Calculated properties

AlInPAs (I4_1md, #109) | PET-MAD-S 1.6 (machine-learned potential) | formation energy: -0.2 eV/atom
MnTeS2 (R-3m, #166) | r2SCAN meta-GGA | total magnetic moment per atom: 1.1 Bohr magnetons per atom
CsNdO2 (cesium neodymium oxide) (R-3m, #166) | SevenNet-l3i5 (machine-learned potential) | bulk modulus: 71 GPa
samarium oxide fluoride (P4/nmm, #129) | PBEsol+SOC | total magnetic moment per atom: 1.7 Bohr magnetons per atom
NaLiNb2Te4 (sodium lithium niobium telluride) (P-3m1, #164) | PET-OMat-S (machine-learned potential) | bulk modulus: 51 GPa
Zn3HgSe4 (zinc mercury selenide) (Fmm2, #42), Amm2 configuration | HSE06 hybrid DFT | cell volume per atom: 25 Å^3/atom
W2VSe4Te2 (P3m1), -3% biaxial strain in the (0001) plane | r2SCAN+D3(BJ) | total magnetic moment per atom: 0.1 Bohr magnetons per atom
C4H12F4O2Se2Sn2 (P-1), -2.4% uniaxial strain along [100] | r2SCAN+D3(BJ)-ATM | direction-averaged hole mass m_h (harmonic mean): 2.441 mₑ
GeTeF6 (R-3, #148) | DFT-LDA | direction-averaged hole mass m_h (harmonic mean): 0.098 mₑ
Hf4C2AsSe (P-6m2, #187), -2.25% (0001) biaxial strain | DFT (PBEsol) | cell volume per atom: 15 Å^3/atom
TiWMn intermetallic (I4mm, #107), +1% (110) biaxial strain | SevenNet-0 (machine-learned potential) (remark: doubtful: it relaxed to a cell whose proportions differ from the given one's by over 8%) | cell volume per atom: 14 Å^3/atom
zirconium(III) nitride (P-62m, #189) | r2SCAN meta-GGA | elastic tensor component C33: 455.3 GPa | elastic tensor component C44: 100.6 GPa | ν_VRH: 0.366 [observed: ZrN (Fm-3m): Poisson's ratio = 0.25]
C26H26Cl2N2S3 (P-1) | PBEsol+D3(BJ) (remark: doubtful) | direction-averaged hole mass m_h (harmonic mean): 6.611 mₑ
CsNa2Au3Sb2 (R-3m) | PET-OMat-S (machine-learned potential) | lowest zone-center optical phonon frequency (negative if imaginary): 27.11 1/cm
zeta′-SnAu5, -4.5% (11-20) biaxial strain | TPSS | average DOS within approximately ±0.2 eV of the Fermi level: 0.294 states/eV per atom
VMnPd6 intermetallic (P4/mmm, #123), at 10 gigapascals | DFT (PBEsol) | total magnetic moment per atom: 0.6 Bohr magnetons per atom